{"compound": "amorphous InGaZnO4 with a low mass density of 5.24 g cm⁻³", "system": "O atom (bonded to 2 In and 2 Zn; 3.18 Å from the defect) at interstitial H (charge +1; as a hydroxyl; nearest metals Ga at 2.3 Å, Zn at 2.6 Å, Zn at 2.8 Å, Ga at 3.3 Å and In at 3.5 Å)", "method": "LAK on r2SCAN geometries", "remark": "such values missed their lab check; a learned potential made the glass", "¹⁷O C_Q [MHz]": -1.17}